DFT results

crystal  case  method  remark  saddle-point energy relative to the isolated reactants [eV]  activation barrier from the adsorbed state [eV]  transition-state energy difference between the inhibited and uninhibited surfaces (inhibited − uninhibited, each at its best site) [eV]  E(adsorbed products) − E(separated reactants) [eV]  reaction energy to the fully separated products, referenced to the separated reactants [eV]
methylated a-SiO₂ slab modeling SiOCH, bearing 2.8 Si-CH₃ groups and 1.4 OH groups per nm²  reaction O-H* + RuCp2 → O-Ru(C5H5)* + CpH (RuCp2 = bis(cyclopentadienyl)ruthenium) at a full inhibitor layer of (dimethylamino)trimethylsilane (bound by SiMe3(NMe2) + H* → SiC3H9* + C2H7N; 0.7 per nm²), slab cell with a surface area of 1.45 nm²  optB88-vdW//r2SCAN+rVV10  not checked against measurements; one patch of a glass that a learned potential made; the slab may have a lower form  1.56  2.35  0.51  0.72  2.22